formula  space group  case  functional  thermopower at 600 K for electron doping of 10²⁰ cm⁻³ in the DOS scattering model [uV/K]  Seebeck coefficient at 600 K and a hole concentration of 10²⁰ cm⁻³ (scattering rate proportional to the DOS) [uV/K]
chalcopyrite zinc silicon arsenide  I-42d, No. 122  temperature: 600, bands: hse06, doping: 20  Boltzmann transport with scattering in proportion to the density of states (r2SCAN's bands fitted to HSE06's, with spin-orbit coupling)  -119  89